{"compound": "Cu at the grain boundary of a Σ5 (001) twist bicrystal of fcc Ir", "system": "substitutional (Ir replaced), solute loading 1.35 atoms per nm²", "method": "PBEsol + Landauer transport", "remark": "the same calculation in r2SCAN missed its lab check on pure metals' clean boundaries; may not be converged", "added area-specific resistance vs. the undoped boundary [fΩ m²]": 0.059, "RA [fΩ m²]": 0.660, "average electron reflection coefficient [%]": 57.4, "area-normalized Landauer conductance [×10¹⁵ S/m²]": 0.8699}
{"compound": "Σ3 (111) symmetric tilt grain boundary about the [1-10] axis in CsCl-type RuAl, with Zn substituting for Al", "system": "with 3.24 solute atoms per square nanometre", "method": "PBEsol + Landauer transport", "remark": "the same calculation in r2SCAN missed its lab check on pure metals' clean boundaries; may not be converged", "added area-specific resistance vs. the undoped boundary [fΩ m²]": -0.1, "RA [fΩ m²]": 1.40, "average electron reflection coefficient [%]": 66.0, "area-normalized Landauer conductance [×10¹⁵ S/m²]": 0.4711}
{"compound": "Zn substituting for Al at the (211) twin boundary in θ-CuAl2", "system": "1.36 solute atoms per nm²", "method": "LAK + Landauer transport", "remark": "the same calculation in r2SCAN missed its lab check on pure metals' clean boundaries; may include another fault beside the boundary; may not be converged", "added area-specific resistance vs. the undoped boundary [fΩ m²]": 0.036, "RA [fΩ m²]": 0.984, "average electron reflection coefficient [%]": 47.8, "area-normalized Landauer conductance [×10¹⁵ S/m²]": 0.4861}
{"compound": "Sc at a symmetric tilt GB (Σ11, GB plane (332), rotation axis [1-10]) in Mo (bcc)", "system": "substitutional (Mo replaced), solute loading 1.07 atoms per nm²", "method": "r2SCAN + Landauer transport", "remark": "this method missed its lab check on pure metals' clean boundaries; may not be converged", "added area-specific resistance vs. the undoped boundary [fΩ m²]": -0.017, "RA [fΩ m²]": 0.897, "average electron reflection coefficient [%]": 51.9, "area-normalized Landauer conductance [×10¹⁵ S/m²]": 0.5787}
{"compound": "N at the symmetric Σ9 (114)[1-10] tilt GB in W (bcc)", "system": "interstitial dopant, areal concentration 2.35×10¹⁸ m⁻²", "method": "LAK + Landauer transport", "remark": "the same calculation in r2SCAN missed its lab check on pure metals' clean boundaries; the functionals differ widely on the added resistance; may not be converged", "added area-specific resistance vs. the undoped boundary [fΩ m²]": 0.12, "RA [fΩ m²]": 1.66, "average electron reflection coefficient [%]": 56.0, "area-normalized Landauer conductance [×10¹⁵ S/m²]": 0.3369}
{"compound": "Ta_Sc substitutional defect at the Σ3 (112)/[1-10] symmetric tilt GB in L1₂ Al3Sc", "system": "with 1.22 solute atoms per square nanometre", "method": "r2SCAN + Landauer transport", "remark": "this method missed its lab check on pure metals' clean boundaries; may not be converged", "added area-specific resistance vs. the undoped boundary [fΩ m²]": 0.070, "RA [fΩ m²]": 1.85, "average electron reflection coefficient [%]": 50.9, "area-normalized Landauer conductance [×10¹⁵ S/m²]": 0.2758}
{"compound": "Ti at the Σ3(112)[1-10] symmetric tilt GB in fcc Rh", "system": "substitutional (Rh replaced), solute loading 2.83 atoms per nm²", "method": "PBEsol + Landauer transport", "remark": "the same calculation in r2SCAN missed its lab check on pure metals' clean boundaries; may not be converged", "added area-specific resistance vs. the undoped boundary [fΩ m²]": 0.087, "RA [fΩ m²]": 0.472, "average electron reflection coefficient [%]": 52.1, "area-normalized Landauer conductance [×10¹⁵ S/m²]": 1.103}
{"compound": "Mg at the symmetric (10-13)[1-210] tilt GB in Ru (hcp)", "system": "substitutional (Ru replaced), solute loading 2.25 atoms per nm²", "method": "LAK + Landauer transport", "remark": "the same calculation in r2SCAN missed its lab check on pure metals' clean boundaries; may not be converged", "added area-specific resistance vs. the undoped boundary [fΩ m²]": 0.194, "RA [fΩ m²]": 0.513, "average electron reflection coefficient [%]": 47.5, "area-normalized Landauer conductance [×10¹⁵ S/m²]": 0.9265}
{"compound": "Co at the Σ3(112)[1-10] symmetric tilt GB in fcc Cu", "system": "substitutional (Cu replaced), solute loading 1.6 atoms per nm²", "method": "PBEsol + Landauer transport", "remark": "the same calculation in r2SCAN missed its lab check on pure metals' clean boundaries; the solute hardly binds there; the solute's site lies off the boundary plane; the functionals differ widely on the added resistance; what a magnetic solute adds depends strongly on the functional; may not be converged", "added area-specific resistance vs. the undoped boundary [fΩ m²]": 0.134, "RA [fΩ m²]": 0.238, "average electron reflection coefficient [%]": 21.1, "area-normalized Landauer conductance [×10¹⁵ S/m²]": 0.8891}
{"compound": "C substituting for Si at the (111) twin boundary in MnP-type NiSi", "system": "2.63 solute atoms per nm²", "method": "r2SCAN + Landauer transport", "remark": "this method missed its lab check on pure metals' clean boundaries; the functionals differ widely on the added resistance; may not be converged", "added area-specific resistance vs. the undoped boundary [fΩ m²]": 0.12, "RA [fΩ m²]": 1.67, "average electron reflection coefficient [%]": 50.5, "area-normalized Landauer conductance [×10¹⁵ S/m²]": 0.3027}
{"compound": "silicon at the Σ13 (510) symmetric tilt boundary about the [001] axis in fcc aluminum", "system": "substitutional (Al replaced), solute loading 2.46 atoms per nm²", "method": "PBEsol + Landauer transport", "remark": "the same calculation in r2SCAN missed its lab check on pure metals' clean boundaries; may not be converged", "added area-specific resistance vs. the undoped boundary [fΩ m²]": -0.019, "RA [fΩ m²]": 0.248, "average electron reflection coefficient [%]": 27.6, "area-normalized Landauer conductance [×10¹⁵ S/m²]": 1.109}
{"compound": "Sn in place of Si at the (113) twin boundary in C54-phase TiSi2", "system": "2.79 nm⁻² solute, setting a < b < c", "method": "PBEsol + Landauer transport", "remark": "the same calculation in r2SCAN missed its lab check on pure metals' clean boundaries; may not be converged", "added area-specific resistance vs. the undoped boundary [fΩ m²]": 0.25, "RA [fΩ m²]": 1.90, "average electron reflection coefficient [%]": 53.3, "area-normalized Landauer conductance [×10¹⁵ S/m²]": 0.2801}
{"compound": "Σ3 (111) symmetric tilt grain boundary about the [1-10] axis in CsCl-type NiAl, with Mg substituting for Al", "system": "with 1.76 solute atoms per square nanometre", "method": "PBEsol + Landauer transport", "remark": "the same calculation in r2SCAN missed its lab check on pure metals' clean boundaries; may not be converged", "added area-specific resistance vs. the undoped boundary [fΩ m²]": 0.1, "RA [fΩ m²]": 0.779, "average electron reflection coefficient [%]": 45.8, "area-normalized Landauer conductance [×10¹⁵ S/m²]": 0.5879}